First-principles data

compound  case  method  remark  minimum Ni–Cu separation [Å]  Q_Bader of solute Ni [e]  expansion normal to the boundary relative to the clean boundary [Å]
Ni at the Σ = 9 (221)[1-10] symmetric tilt grain boundary in fcc Cu  substitutional at Cu site, 2.61 solute atoms/nm²  r²SCAN  the solute's site lies off the boundary plane  2.44  -0.08  -0.01